DFT results

AM05 run on MoRu3Co2 (P-6m2) finished: average DOS within approximately ±0.2 eV of the Fermi level = 1.101 states/eV per atom, spin polarization P close to the Fermi level = 0.31 %, maximum spin magnetic moment on a single atom = 1.020 Bohr magnetons
AM05 run on Ta3VC2Si2 (Pm) (remark: doubtful: the average over energy may be far from the value at the Fermi level itself, and can even change the other way) finished: average DOS within approximately ±0.2 eV of the Fermi level = 0.495 states/eV per atom
r2SCAN run on copper peroxide (Immm) finished: average DOS within approximately ±0.2 eV of the Fermi level = 0.384 states/eV per atom, spin polarization P close to the Fermi level = -94.23 %, maximum spin magnetic moment on a single atom = 0.448 Bohr magnetons
WC run on V2MoRu (Fm-3m), using the Nb2MoRu cell parameters finished: average DOS within approximately ±0.2 eV of the Fermi level = 0.679 states/eV per atom
HSE06 run on AgPtNiZn (I-4m2) finished: average DOS within approximately ±0.2 eV of the Fermi level = 0.353 states/eV per atom, avg. Fermi velocity v_F = 8.664 10⁵ m/s
rev-vdW-DF2 run on TiGaTa2C4 (P2/m) finished: average DOS within approximately ±0.2 eV of the Fermi level = 0.225 states/eV per atom
OFR2 run on V3Mo (Cmcm) finished: average DOS within approximately ±0.2 eV of the Fermi level = 1.357 states/eV per atom
r2SCAN+rVV10 run on InCu2Sb (R-3m) finished: average DOS within approximately ±0.2 eV of the Fermi level = 0.366 states/eV per atom, avg. Fermi velocity v_F = 11.38 10⁵ m/s
HSE06 run on dimolybdenum nitride (P-31m), using the Nb2N cell parameters finished: average DOS within approximately ±0.2 eV of the Fermi level = 0.533 states/eV per atom
r2SCAN run on BaMoN2 (P4/nmm) finished: average DOS within approximately ±0.2 eV of the Fermi level = 0.940 states/eV per atom
MS2 run on IrAl5 (Pmmm), (010) biaxial strain, ε = +0.8% finished: average DOS within approximately ±0.2 eV of the Fermi level = 0.356 states/eV per atom
HSE06 run on GaGeSb2 (R-3m) finished: average DOS within approximately ±0.2 eV of the Fermi level = 0.438 states/eV per atom, avg. Fermi velocity v_F = 11.80 10⁵ m/s, Voigt–Reuss–Hill shear modulus = 30.49 GPa, VRH-averaged elastic modulus E = 79.30 GPa, elastic stiffness constant C11 = 108.0 GPa, elastic stiffness constant C12 = 41.78 GPa
LDA run on Au3Al (P63/mmc) finished: average DOS within approximately ±0.2 eV of the Fermi level = 0.327 states/eV per atom
r2SCAN+SOC run on CaLaNiCu (Amm2), -4.5% uniaxial strain along [001] finished: average DOS within approximately ±0.2 eV of the Fermi level = 0.712 states/eV per atom, avg. Fermi velocity v_F = 3.531 10⁵ m/s
HSE06 run on Sc2CdGa (Fm-3m), using the Sc2ZnGa cell parameters finished: average DOS within approximately ±0.2 eV of the Fermi level = 0.499 states/eV per atom, avg. Fermi velocity v_F = 4.258 10⁵ m/s
r2SCAN+SOC run on SrCuZn2In (Imm2) finished: average DOS within approximately ±0.2 eV of the Fermi level = 0.499 states/eV per atom
PBEsol run on YCu3Zn2 (Cmmm) finished: average DOS within approximately ±0.2 eV of the Fermi level = 0.554 states/eV per atom, Voigt–Reuss–Hill shear modulus = 51.18 GPa, VRH-averaged elastic modulus E = 133.5 GPa, orientationally averaged unscreened plasma frequency = 5.737 eV, orientation-averaged ρλ product = 9.610 10⁻¹⁶ Ω m², Poisson's ratio (Hill) = 0.304
PBEsol run on Hf4Fe (I4/m), P = 6 GPa finished: average DOS within approximately ±0.2 eV of the Fermi level = 1.033 states/eV per atom, spin polarization P close to the Fermi level = 4.28 %, maximum spin magnetic moment on a single atom = 0.316 Bohr magnetons
TM run on GaZn2Ge (R3m), on the lattice of GaAl2Ge finished: average DOS within approximately ±0.2 eV of the Fermi level = 0.402 states/eV per atom, avg. Fermi velocity v_F = 10.60 10⁵ m/s
optB88-vdW run on TiPdAl (P63/mmc) finished: average DOS within approximately ±0.2 eV of the Fermi level = 0.719 states/eV per atom
optB88-vdW run on Co2RuSi2 (I4/mmm), (001) biaxial strain, ε = +1% finished: average DOS within approximately ±0.2 eV of the Fermi level = 1.309 states/eV per atom
PBEsol run on MgCu (P4/mmm), on the lattice of MgNi finished: average DOS within approximately ±0.2 eV of the Fermi level = 0.277 states/eV per atom, avg. Fermi velocity v_F = 11.68 10⁵ m/s
r2SCAN+rVV10 run on Sr2Mg2HfScPd4 (C222) finished: average DOS within approximately ±0.2 eV of the Fermi level = 0.561 states/eV per atom
HSE06 run on tungsten dioxide (Fm-3m) finished: average DOS within approximately ±0.2 eV of the Fermi level = 1.273 states/eV per atom, avg. Fermi velocity v_F = 2.354 10⁵ m/s
HSE12s run on Sn2ZrS3Te3 (P3m1) finished: average DOS within approximately ±0.2 eV of the Fermi level = 0.152 states/eV per atom
BEEF-vdW run on Mg4Rh3Ni (R-3m) finished: average DOS within approximately ±0.2 eV of the Fermi level = 0.527 states/eV per atom
r2SCAN run on ZrNbSn (I4/mmm), (110) biaxial strain, ε = +3% finished: average DOS within approximately ±0.2 eV of the Fermi level = 0.556 states/eV per atom, energy relative to the unstrained structure = 35.46 meV atom⁻¹, avg. in-plane stress (+ = tension) = 8.345 GPa
TPSS run on Nb3Al5 (Pmmm) finished: average DOS within approximately ±0.2 eV of the Fermi level = 0.545 states/eV per atom
SG4 run on TlIrTe2 (P-3m1), on the lattice of KIrTe2 finished: average DOS within approximately ±0.2 eV of the Fermi level = 0.280 states/eV per atom, avg. Fermi velocity v_F = 4.483 10⁵ m/s
LDA run on SrLaAg2Ge2 (P-3m1) finished: average DOS within approximately ±0.2 eV of the Fermi level = 0.672 states/eV per atom
AM05 run on VAu (P4/nmm) finished: average DOS within approximately ±0.2 eV of the Fermi level = 1.172 states/eV per atom, spin polarization P close to the Fermi level = 11.92 %, maximum spin magnetic moment on a single atom = 0.412 Bohr magnetons
LDA run on Sn2GeSi (Fmm2) finished: average DOS within approximately ±0.2 eV of the Fermi level = 0.121 states/eV per atom